{"formula": "CdO", "sg": "Fm-3m", "case": "-0.75% biaxial strain in the (110) plane", "xc": "HSE06", "lowest optical phonon at the zone centre (negative if imaginary) [cm⁻¹]": 245.2}
{"formula": "fluorite-type PtIn2", "case": "under uniaxial strain of +0.75% in the [110] direction", "xc": "PBEsol", "lowest optical phonon at the zone centre (negative if imaginary) [cm⁻¹]": 136.8}
{"formula": "trigonal HfNb2V3N6", "sg": "P312", "xc": "MACE-MPA-0 (machine-learned potential)", "lowest optical phonon at the zone centre (negative if imaginary) [cm⁻¹]": 88.71}
{"formula": "Nb4Rh4Sn3Sb", "sg": "P-43m", "case": "+0.5% biaxial strain in the (111) plane", "xc": "r²SCAN", "lowest optical phonon at the zone centre (negative if imaginary) [cm⁻¹]": 72.20}
{"formula": "TiMo5", "sg": "Cmmm", "xc": "EAM (force field)", "lowest optical phonon at the zone centre (negative if imaginary) [cm⁻¹]": 159.3}
{"formula": "tetragonal BaMgAsBr", "sg": "P4/nmm", "case": "ε_biax = +1% in the (110) plane", "xc": "r²SCAN", "lowest optical phonon at the zone centre (negative if imaginary) [cm⁻¹]": 37.99, "mean electronic relative permittivity": 6.199, "long-wavelength refractive index (mean over directions)": 2.490}
{"formula": "tetragonal MgLa2GaN", "sg": "P4/mmm", "xc": "PBEsol", "lowest optical phonon at the zone centre (negative if imaginary) [cm⁻¹]": 47.59}
{"formula": "orthorhombic La2PtAu", "sg": "Amm2", "xc": "PET-MAD-S 1.6 (machine-learned potential)", "lowest optical phonon at the zone centre (negative if imaginary) [cm⁻¹]": 58.09}
{"formula": "wurtzite GaN", "sg": "P63mc", "case": "+4.5% shear strain between [1-100] and [11-20]", "xc": "GFN1-xTB (tight binding)", "lowest optical phonon at the zone centre (negative if imaginary) [cm⁻¹]": 96.72}
{"formula": "CaMn2Bi2", "sg": "I4/mmm", "case": "at 0.5 GPa", "xc": "r²SCAN", "lowest optical phonon at the zone centre (negative if imaginary) [cm⁻¹]": 57.36}
{"formula": "monoclinic TiTa4Mo", "sg": "C2/m", "case": "under uniaxial strain of -1.5% in the [100] direction", "xc": "r²SCAN", "lowest optical phonon at the zone centre (negative if imaginary) [cm⁻¹]": 105.0}
{"formula": "cubic spinel CdIn2O4", "case": "+2% biaxial strain parallel to (110), zero out-of-plane strain", "xc": "PBEsol", "lowest optical phonon at the zone centre (negative if imaginary) [cm⁻¹]": 82.94}
{"formula": "monoclinic V2Al3", "sg": "C2/m", "xc": "PBEsol", "lowest optical phonon at the zone centre (negative if imaginary) [cm⁻¹]": 191.0}
{"formula": "tetragonal SrAu2Si2", "sg": "I4/mmm", "case": "in the LaAu2Si2 lattice", "xc": "r²SCAN", "lowest optical phonon at the zone centre (negative if imaginary) [cm⁻¹]": 51.79}
{"formula": "cubic RbBaHgSb", "sg": "F-43m", "xc": "PBEsol", "lowest optical phonon at the zone centre (negative if imaginary) [cm⁻¹]": 41.43, "birefringence (extraordinary less ordinary index)": 0.000}
{"formula": "hexagonal CSi3", "sg": "P-6m2", "xc": "PBEsol", "lowest optical phonon at the zone centre (negative if imaginary) [cm⁻¹]": 63.20}
{"formula": "monoclinic GaBrI2", "sg": "C2/m", "xc": "LDA", "lowest optical phonon at the zone centre (negative if imaginary) [cm⁻¹]": 28.06}
{"formula": "tetragonal LiZn2GaSe4", "sg": "I-42m", "xc": "r²SCAN", "lowest optical phonon at the zone centre (negative if imaginary) [cm⁻¹]": 75.29}
{"formula": "monoclinic TiMnAu4", "sg": "C2/m", "xc": "SevenNet-l3i5 (machine-learned potential)", "lowest optical phonon at the zone centre (negative if imaginary) [cm⁻¹]": 56.49}
{"formula": "tetragonal Ca3MgCu2", "sg": "P4/mmm", "case": "ε_biax = +1% in the (100) plane", "xc": "PET-OMat-S (machine-learned potential)", "lowest optical phonon at the zone centre (negative if imaginary) [cm⁻¹]": 65.68}
{"formula": "trigonal VTi2SiC4", "sg": "P3m1", "case": "under uniaxial strain of -1% in the [11-20] direction", "xc": "r²SCAN", "lowest optical phonon at the zone centre (negative if imaginary) [cm⁻¹]": 91.15}
{"formula": "monoclinic In3GaAsSb3", "sg": "Pm", "xc": "SOGGA", "lowest optical phonon at the zone centre (negative if imaginary) [cm⁻¹]": 23.99}
{"formula": "cubic TiMnRhGe", "sg": "F-43m", "case": "ε_biax = +1.6% in the (001) plane", "xc": "HSE06", "lowest optical phonon at the zone centre (negative if imaginary) [cm⁻¹]": 208.3}
{"formula": "rhombohedral Pb2Ge3", "sg": "R-3m", "xc": "PET-MAD-S 1.6 (machine-learned potential)", "remark": "doubtful: it relaxed to a cell whose proportions differ from the given one's by over 8%", "lowest optical phonon at the zone centre (negative if imaginary) [cm⁻¹]": 21.05}
{"formula": "MoAs2", "sg": "C2/m", "case": "+2.25% shear strain between [001] and [010]", "xc": "PBEsol", "lowest optical phonon at the zone centre (negative if imaginary) [cm⁻¹]": 138.7}
{"formula": "tetragonal Ba4SrO5", "sg": "I4/m", "xc": "MACE-MPA-0 (machine-learned potential)", "lowest optical phonon at the zone centre (negative if imaginary) [cm⁻¹]": 42.29}
{"formula": "monoclinic SnSi4Ge2C", "sg": "Pm", "xc": "HSE06", "lowest optical phonon at the zone centre (negative if imaginary) [cm⁻¹]": 51.26}
{"formula": "trigonal Zr3TeSe5", "sg": "P31m", "case": "in the Ti3TeSe5 lattice", "xc": "rVV10", "lowest optical phonon at the zone centre (negative if imaginary) [cm⁻¹]": 82.13}
{"formula": "sphalerite (ZnS)", "case": "+1.6% biaxial strain parallel to (110), zero out-of-plane strain", "xc": "Stillinger-Weber (force field)", "lowest optical phonon at the zone centre (negative if imaginary) [cm⁻¹]": 458.8}
{"formula": "orthorhombic Ca3SnF2", "sg": "Cmcm", "xc": "WC", "lowest optical phonon at the zone centre (negative if imaginary) [cm⁻¹]": 46.45}
{"formula": "tetragonal Li2GaVO4", "sg": "I-4", "xc": "r²SCAN", "lowest optical phonon at the zone centre (negative if imaginary) [cm⁻¹]": 203.7}
{"formula": "orthorhombic Y2Au2Ga", "sg": "Cmmm", "xc": "r²SCAN", "lowest optical phonon at the zone centre (negative if imaginary) [cm⁻¹]": 61.47}